When the gas-phase reaction H2O + Si(OH)3(Si(OH)3) → SiH(OH)3 + Si(OH)4 (second reactant: a molecular model of an oxygen vacancy, which is an Si-Si bond; surface modeled: silica) is calculated with transition-state theory with Eckart tunneling on PBE0-D3(BJ)//ωB97X-D3(BJ) (remark: not checked against measurements), the log10 of the rate constant in cm³ molecule⁻¹ s⁻¹ (100 °C, high-pressure limit) is -31.4, the log10 of the rate constant in cm³ molecule⁻¹ s⁻¹ (200 °C, high-pressure limit) is -27.8, the log10 of the rate constant in cm³ molecule⁻¹ s⁻¹ (300 °C, high-pressure limit) is -25.4 and the log10 of the rate constant in cm³ molecule⁻¹ s⁻¹ (400 °C, high-pressure limit) is -23.7. When the gas-phase abstraction Al(CH3)2Cl + OH → Al(CH2)(CH3)Cl + H2O is calculated with transition-state theory with Eckart tunneling on PW6B95-D3(BJ)//ωB97X-D3(BJ) (remark: in ωB97M-V at 300 °C it's limited by collisions, so only an upper bound; overstated, as the saddle lies below the reactants; the pair may be trapped as a complex), the log10 of the rate constant in cm³ molecule⁻¹ s⁻¹ (100 °C, high-pressure limit) is -9.2, the log10 of the rate constant in cm³ molecule⁻¹ s⁻¹ (200 °C, high-pressure limit) is -9.2, the log10 of the rate constant in cm³ molecule⁻¹ s⁻¹ (300 °C, high-pressure limit) is -9.1 and the log10 of the rate constant in cm³ molecule⁻¹ s⁻¹ (400 °C, high-pressure limit) is -9.1. When the gas-phase abstraction Ni(EtCp)2 + OH → Ni(cyclo[C(CHCH3)CHCHCHCH])(EtCp) + H2O is calculated with transition-state theory with Eckart tunneling on PBE0-D3(BJ)//ωB97X-D3(BJ) (remark: not checked against measurements; overstated, as the saddle lies below the reactants), the log10 of the rate constant in cm³ molecule⁻¹ s⁻¹ (100 °C, high-pressure limit) is -10.6, the log10 of the rate constant in cm³ molecule⁻¹ s⁻¹ (200 °C, high-pressure limit) is -11.3, the log10 of the rate constant in cm³ molecule⁻¹ s⁻¹ (300 °C, high-pressure limit) is -11.8 and the log10 of the rate constant in cm³ molecule⁻¹ s⁻¹ (400 °C, high-pressure limit) is -12.1. We ran transition-state theory with Eckart tunneling on r²SCAN-D4//ωB97X-D3(BJ) on the gas-phase ligand exchange Ru(Me-amd)2(CO)2 + AlH3 → RuH(Me-amd)(CO)2 + AlH2(Me-amd) (Me-amd: N,N'-dimethylacetamidinate) (remark: not checked against measurements; in ωB97M-V at 300 °C it's limited by collisions, so only an upper bound; one step's saddle wasn't found in DFT; overstated, as the saddle lies below the reactants) and found that its log10 of the rate constant in cm³ molecule⁻¹ s⁻¹ (100 °C, high-pressure limit) is -9.4, its log10 of the rate constant in cm³ molecule⁻¹ s⁻¹ (200 °C, high-pressure limit) is -9.3, its log10 of the rate constant in cm³ molecule⁻¹ s⁻¹ (300 °C, high-pressure limit) is -9.3 and its log10 of the rate constant in cm³ molecule⁻¹ s⁻¹ (400 °C, high-pressure limit) is -9.3. We ran transition-state theory with Eckart tunneling on CCSD(T)//ωB97X-D3(BJ) on the gas-phase protolysis TaCl5 + HCOOH → Ta(HCOO)Cl4 + HCl (remark: the same calculation in ωB97M-V missed its lab check on rates; its basis overbinds saddles with such heavy atoms, so the barrier is probably too low) and found that its log10 of the rate constant in cm³ molecule⁻¹ s⁻¹ (100 °C, high-pressure limit) is -12.8, its log10 of the rate constant in cm³ molecule⁻¹ s⁻¹ (200 °C, high-pressure limit) is -12.9, its log10 of the rate constant in cm³ molecule⁻¹ s⁻¹ (300 °C, high-pressure limit) is -12.9 and its log10 of the rate constant in cm³ molecule⁻¹ s⁻¹ (400 °C, high-pressure limit) is -12.9. We ran transition-state theory with Eckart tunneling on PBE0-D3(BJ)//ωB97X-D3(BJ) on the gas-phase abstraction Rh(acac)(cod) + H → Rh(cyclo[CH2CH2CHCHCH2CHCHCH])(acac) + H2 (acac: acetylacetonate, cod: 1,5-cyclooctadiene) (remark: not checked against measurements) and found that its log10 of the rate constant in cm³ molecule⁻¹ s⁻¹ (100 °C, high-pressure limit) is -11.0, its log10 of the rate constant in cm³ molecule⁻¹ s⁻¹ (200 °C, high-pressure limit) is -10.9, its log10 of the rate constant in cm³ molecule⁻¹ s⁻¹ (300 °C, high-pressure limit) is -10.8 and its log10 of the rate constant in cm³ molecule⁻¹ s⁻¹ (400 °C, high-pressure limit) is -10.7. We ran transition-state theory with Eckart tunneling on r²SCAN-D4//ωB97X-D3(BJ) on the protonolysis reaction RhCl(PF3)2(g) + HCOOH(g) → Rh(HCOO)(PF3)2(g) + HCl(g) (remark: the same calculation in ωB97M-V missed its lab check on rates; overstated, as the saddle lies below the reactants) and found that its log10 of the rate constant in cm³ molecule⁻¹ s⁻¹ (100 °C, high-pressure limit) is -10.0, its log10 of the rate constant in cm³ molecule⁻¹ s⁻¹ (200 °C, high-pressure limit) is -11.0, its log10 of the rate constant in cm³ molecule⁻¹ s⁻¹ (300 °C, high-pressure limit) is -11.7 and its log10 of the rate constant in cm³ molecule⁻¹ s⁻¹ (400 °C, high-pressure limit) is -12.1. When the gas-phase reaction HfCp2Cl2 + HOSiH2OSiH2OH → Hf(OSiH2OSiH2OH)CpCl2 + CpH (path: direct proton transfer from the second OH; second reactant: a molecular model of a pair of neighbouring silanols; surface modeled: silica) is calculated with transition-state theory with Eckart tunneling on PW6B95-D3(BJ)//ωB97X-D3(BJ) (remark: not checked against measurements; part of the path wasn't followed, so the barrier may be higher; a far lower saddle may exist), the log10 of the rate constant in cm³ molecule⁻¹ s⁻¹ (100 °C, high-pressure limit) is -22.6, the log10 of the rate constant in cm³ molecule⁻¹ s⁻¹ (200 °C, high-pressure limit) is -21.6, the log10 of the rate constant in cm³ molecule⁻¹ s⁻¹ (300 °C, high-pressure limit) is -20.9 and the log10 of the rate constant in cm³ molecule⁻¹ s⁻¹ (400 °C, high-pressure limit) is -20.3. When the gas-phase abstraction pathway from SiH2I2 + Cl to SiHI2 + HCl is calculated with transition-state theory with Eckart tunneling on PW6B95-D3(BJ)//ωB97X-D3(BJ) (remark: a lower saddle may exist; overstated, as the saddle lies below the reactants), the log10 of the rate constant in cm³ molecule⁻¹ s⁻¹ (100 °C, high-pressure limit) is -10.3, the log10 of the rate constant in cm³ molecule⁻¹ s⁻¹ (200 °C, high-pressure limit) is -10.5, the log10 of the rate constant in cm³ molecule⁻¹ s⁻¹ (300 °C, high-pressure limit) is -10.6 and the log10 of the rate constant in cm³ molecule⁻¹ s⁻¹ (400 °C, high-pressure limit) is -10.7. We ran transition-state theory with Eckart tunneling on ωB97M-V//ωB97X-D3(BJ) on the gas-phase abstraction pathway from HfF4 + H to HfF3 + HF (remark: not checked against measurements; strong spin-orbit coupling is left out) and found that its log10 of the rate constant in cm³ molecule⁻¹ s⁻¹ (100 °C, high-pressure limit) is -23.9, its log10 of the rate constant in cm³ molecule⁻¹ s⁻¹ (200 °C, high-pressure limit) is -20.9, its log10 of the rate constant in cm³ molecule⁻¹ s⁻¹ (300 °C, high-pressure limit) is -19.0 and its log10 of the rate constant in cm³ molecule⁻¹ s⁻¹ (400 °C, high-pressure limit) is -17.7. We ran transition-state theory with Eckart tunneling on r²SCAN-D4//ωB97X-D3(BJ) on the gas-phase ligand exchange Mo(CH2CHCH2)Cp(CO)2 + BH3 → MoHCp(CO)2 + BH2CH2CHCH2 (remark: not checked against measurements) and found that its log10 of the rate constant in cm³ molecule⁻¹ s⁻¹ (100 °C, high-pressure limit) is -24.3, its log10 of the rate constant in cm³ molecule⁻¹ s⁻¹ (200 °C, high-pressure limit) is -20.5, its log10 of the rate constant in cm³ molecule⁻¹ s⁻¹ (300 °C, high-pressure limit) is -18.1 and its log10 of the rate constant in cm³ molecule⁻¹ s⁻¹ (400 °C, high-pressure limit) is -16.9. We ran transition-state theory with Eckart tunneling on r²SCAN-D4//ωB97X-D3(BJ) on the gas-phase abstraction Cu(iPr-amd) + OH → Cu(CH3CH(CH3)NC(CH2)NCH(CH3)CH3) + H2O (iPr-amd: N,N'-diisopropylacetamidinate) (remark: not checked against measurements; overstated, as the saddle lies below the reactants; the pair may be trapped as a complex) and found that its log10 of the rate constant in cm³ molecule⁻¹ s⁻¹ (100 °C, high-pressure limit) is -9.3, its log10 of the rate constant in cm³ molecule⁻¹ s⁻¹ (200 °C, high-pressure limit) is -9.2, its log10 of the rate constant in cm³ molecule⁻¹ s⁻¹ (300 °C, high-pressure limit) is -9.2 and its log10 of the rate constant in cm³ molecule⁻¹ s⁻¹ (400 °C, high-pressure limit) is -9.1. We ran transition-state theory with Eckart tunneling on r²SCAN-D4//ωB97X-D3(BJ) on the gas-phase oxidative addition Co(CO)3 + SiH2Cl2 → Co(SiH2Cl)Cl(CO)3 (remark: the same calculation in ωB97M-V missed its lab check on rates; may be far slower at low pressure) and found that its log10 of the rate constant in cm³ molecule⁻¹ s⁻¹ (100 °C, high-pressure limit) is -13.4, its log10 of the rate constant in cm³ molecule⁻¹ s⁻¹ (200 °C, high-pressure limit) is -13.7, its log10 of the rate constant in cm³ molecule⁻¹ s⁻¹ (300 °C, high-pressure limit) is -13.9 and its log10 of the rate constant in cm³ molecule⁻¹ s⁻¹ (400 °C, high-pressure limit) is -14.0. We ran transition-state theory with Eckart tunneling on ωB97M-V//ωB97X-D3(BJ) on the gas-phase ligand exchange RuCp2 + AlCl3 → RuCpCl + AlCpCl2 (remark: not checked against measurements; in ωB97M-V at 300 °C it's limited by the products' separation, so only an upper bound) and found that its log10 of the rate constant in cm³ molecule⁻¹ s⁻¹ (100 °C, high-pressure limit) is -40.3, its log10 of the rate constant in cm³ molecule⁻¹ s⁻¹ (200 °C, high-pressure limit) is -33.0, its log10 of the rate constant in cm³ molecule⁻¹ s⁻¹ (300 °C, high-pressure limit) is -28.3 and its log10 of the rate constant in cm³ molecule⁻¹ s⁻¹ (400 °C, high-pressure limit) is -24.9. We ran transition-state theory with Eckart tunneling on ωB97M-V//ωB97X-D3(BJ) on the protonolysis reaction GeCl4(g) + CH3OH(g) → GeCl3OCH3(g) + HCl(g) (remark: this method missed its lab check on rates) and found that its log10 of the rate constant in cm³ molecule⁻¹ s⁻¹ (100 °C, high-pressure limit) is -23.7, its log10 of the rate constant in cm³ molecule⁻¹ s⁻¹ (200 °C, high-pressure limit) is -21.6, its log10 of the rate constant in cm³ molecule⁻¹ s⁻¹ (300 °C, high-pressure limit) is -20.3 and its log10 of the rate constant in cm³ molecule⁻¹ s⁻¹ (400 °C, high-pressure limit) is -19.3. We ran transition-state theory with Eckart tunneling on ωB97M-V//ωB97X-D3(BJ) on the gas-phase reaction HCl + cyclo[OSiH2OSiH2OSiH2OSiH2] → HOSiH2OSiH2OSiH2OSiH2Cl (second reactant: a molecular model of a siloxane ring of four Si; surface modeled: silica) (remark: not checked against measurements; part of the path wasn't followed, so the barrier may be higher) and found that its log10 of the rate constant in cm³ molecule⁻¹ s⁻¹ (100 °C, high-pressure limit) is -25.0, its log10 of the rate constant in cm³ molecule⁻¹ s⁻¹ (200 °C, high-pressure limit) is -22.5, its log10 of the rate constant in cm³ molecule⁻¹ s⁻¹ (300 °C, high-pressure limit) is -20.8 and its log10 of the rate constant in cm³ molecule⁻¹ s⁻¹ (400 °C, high-pressure limit) is -19.6. When the oxidative addition IrCl(CO)3(g) + H2(g) → IrH2Cl(CO)3(g) is calculated with transition-state theory with Eckart tunneling on ωB97M-V//ωB97X-D3(BJ) (remark: this method missed its lab check on rates; may be far slower at low pressure), the log10 of the rate constant in cm³ molecule⁻¹ s⁻¹ (100 °C, high-pressure limit) is -18.4, the log10 of the rate constant in cm³ molecule⁻¹ s⁻¹ (200 °C, high-pressure limit) is -17.0, the log10 of the rate constant in cm³ molecule⁻¹ s⁻¹ (300 °C, high-pressure limit) is -16.1 and the log10 of the rate constant in cm³ molecule⁻¹ s⁻¹ (400 °C, high-pressure limit) is -15.4. We ran transition-state theory with Eckart tunneling on r²SCAN-D4//ωB97X-D3(BJ) on the gas-phase abstraction Ru(C2H5)Cp(CO)2 + OH → Ru(C2H4)Cp(CO)2 + H2O (remark: not checked against measurements; overstated, as the saddle lies below the reactants) and found that its log10 of the rate constant in cm³ molecule⁻¹ s⁻¹ (100 °C, high-pressure limit) is -9.6, its log10 of the rate constant in cm³ molecule⁻¹ s⁻¹ (200 °C, high-pressure limit) is -10.2, its log10 of the rate constant in cm³ molecule⁻¹ s⁻¹ (300 °C, high-pressure limit) is -10.6 and its log10 of the rate constant in cm³ molecule⁻¹ s⁻¹ (400 °C, high-pressure limit) is -10.9. When the addition channel of the gas-phase RuO4 + HCHO reaction leading to RuO2(HCOO)(OH) is calculated with transition-state theory with Eckart tunneling on ωB97M-V//ωB97X-D3(BJ) (remark: not checked against measurements; spin-contaminated; part of the path wasn't followed, so the barrier may be higher; may be far slower at low pressure), the log10 of the rate constant in cm³ molecule⁻¹ s⁻¹ (100 °C, high-pressure limit) is -19.8, the log10 of the rate constant in cm³ molecule⁻¹ s⁻¹ (200 °C, high-pressure limit) is -18.3, the log10 of the rate constant in cm³ molecule⁻¹ s⁻¹ (300 °C, high-pressure limit) is -17.2 and the log10 of the rate constant in cm³ molecule⁻¹ s⁻¹ (400 °C, high-pressure limit) is -16.5. When the gas-phase ligand-exchange reaction MoO2Cl2 + AlH3 → MoH(O)2Cl + AlH2Cl is calculated with transition-state theory with Eckart tunneling on CCSD(T)//ωB97X-D3(BJ) (remark: not checked against measurements; in ωB97M-V at 300 °C it's limited by collisions, so only an upper bound; overstated, as the saddle lies below the reactants; its basis overbinds saddles with such heavy atoms, so the barrier is probably too low), the log10 of the rate constant in cm³ molecule⁻¹ s⁻¹ (100 °C, high-pressure limit) is -9.4, the log10 of the rate constant in cm³ molecule⁻¹ s⁻¹ (200 °C, high-pressure limit) is -9.3, the log10 of the rate constant in cm³ molecule⁻¹ s⁻¹ (300 °C, high-pressure limit) is -9.4 and the log10 of the rate constant in cm³ molecule⁻¹ s⁻¹ (400 °C, high-pressure limit) is -9.7. We ran transition-state theory with Eckart tunneling on CCSD(T)//ωB97X-D3(BJ) on the gas-phase ligand-exchange reaction ScCl3 + SiH2I2 → ScCl2I + SiH2ClI (remark: not checked against measurements; its basis overbinds saddles with such heavy atoms, so the barrier is probably too low) and found that its log10 of the rate constant in cm³ molecule⁻¹ s⁻¹ (100 °C, high-pressure limit) is -16.5, its log10 of the rate constant in cm³ molecule⁻¹ s⁻¹ (200 °C, high-pressure limit) is -16.2, its log10 of the rate constant in cm³ molecule⁻¹ s⁻¹ (300 °C, high-pressure limit) is -16.0 and its log10 of the rate constant in cm³ molecule⁻¹ s⁻¹ (400 °C, high-pressure limit) is -15.8. When the gas-phase oxidative addition IrCp(CO) + NH3 → IrH(NH2)Cp(CO) is calculated with transition-state theory with Eckart tunneling on PW6B95-D3(BJ)//ωB97X-D3(BJ) (remark: the same calculation in ωB97M-V missed its lab check on rates; needs a change of spin, so may be far slower; overstated, as the saddle lies below the reactants; may be far slower at low pressure; strong spin-orbit coupling is left out), the log10 of the rate constant in cm³ molecule⁻¹ s⁻¹ (100 °C, singlet path, high-pressure limit) is -9.4, the log10 of the rate constant in cm³ molecule⁻¹ s⁻¹ (200 °C, singlet path, high-pressure limit) is -10.0, the log10 of the rate constant in cm³ molecule⁻¹ s⁻¹ (300 °C, singlet path, high-pressure limit) is -10.6 and the log10 of the rate constant in cm³ molecule⁻¹ s⁻¹ (400 °C, singlet path, high-pressure limit) is -11.0. When the gas-phase protolysis SiH2I2 + CH3OH → SiH2IOCH3 + HI is calculated with transition-state theory with Eckart tunneling on PBE0-D3(BJ)//ωB97X-D3(BJ) (remark: the same calculation in ωB97M-V missed its lab check on rates; a lower saddle may exist), the log10 of the rate constant in cm³ molecule⁻¹ s⁻¹ (100 °C, high-pressure limit) is -21.1, the log10 of the rate constant in cm³ molecule⁻¹ s⁻¹ (200 °C, high-pressure limit) is -19.7, the log10 of the rate constant in cm³ molecule⁻¹ s⁻¹ (300 °C, high-pressure limit) is -18.8 and the log10 of the rate constant in cm³ molecule⁻¹ s⁻¹ (400 °C, high-pressure limit) is -18.1. When the insertion reaction MoOCl3 + SiH2 → MoO(SiH2Cl)Cl2 in the gas phase is calculated with transition-state theory with Eckart tunneling on PBE0-D3(BJ)//ωB97X-D3(BJ) (remark: the same calculation in ωB97M-V missed its lab check on rates; in ωB97M-V at 300 °C it's limited by collisions, so only an upper bound; overstated, as the saddle lies below the reactants; may be far slower at low pressure), the log10 of the rate constant in cm³ molecule⁻¹ s⁻¹ (100 °C, high-pressure limit) is -9.4, the log10 of the rate constant in cm³ molecule⁻¹ s⁻¹ (200 °C, high-pressure limit) is -9.3, the log10 of the rate constant in cm³ molecule⁻¹ s⁻¹ (300 °C, high-pressure limit) is -9.3 and the log10 of the rate constant in cm³ molecule⁻¹ s⁻¹ (400 °C, high-pressure limit) is -9.2.